Formula	Space group	Functional	Transverse speed of sound in a polycrystal [km/s]	Elastic Debye temperature [K]
ZnAlGaSe2STe	P1	DFT-HSE06	2.361	265.6
Ca3Hf2ZrN6	C2/m	PET-MAD-S 1.6 (machine-learned potential)	4.422	617.4